Calculated properties

reaction of RuHF4 with H2 to form RuH2F3 and HF in the gas phase / ωB97M-V on a saddle from the learned potential OrbMol-v2 (remark: not checked against measurements; DFT didn't confirm this saddle) / transition-state electronic energy relative to the separated reactants (quartet path, step 2 of 2) 118.7 kJ/mol